{"compound": "diamond cubic Si", "space_group": "Fd-3m", "system": "Pt on Si's site next to interstitial F, charge 0, spin 1/2, about Cs symmetry, nucleus: Si with 4 Si at 2.35 to 2.37 Å, 3.81 Å from the atom with the most spin, mean of 2 alike", "method": "HSE06", "remark": "sensitive to the k-mesh", "net spin on the atom (in its Voronoi cell) [electrons]": 0.042, "net s spin on the atom (in its PAW sphere) [electrons]": 0.003, "net p spin on the atom (in its PAW sphere) [electrons]": 0.009, "net d spin on the atom (in its PAW sphere) [electrons]": 0.004}
{"compound": "4H-silicon carbide", "system": "F-vacancy pair (FC–VSi), 4H polytype, charge +1, spin 1, on the hexagonal site of Si and the quasi-cubic site of C, about Cs symmetry, nucleus: Si with 4 C at 1.83 to 1.91 Å, 1.83 Å from the atom with the most spin, mean of 2 alike, the lower in isotropic coupling's size of 2 such", "method": "DD-PBE0 on HSE06 geometries", "net spin on the atom (in its Voronoi cell) [electrons]": 0.007}
{"compound": "monoclinic hafnia", "space_group": "#14", "system": "Ti-H pair (Ti_Hf–H_i), charge 0, spin 1/2, about C1 symmetry, nucleus: Hf with 7 O at 2.04 to 2.24 Å, 3.51 Å from the atom with the most spin", "method": "r2SCAN on HSE06 geometries", "net spin on the atom (in its Voronoi cell) [electrons]": 0.002}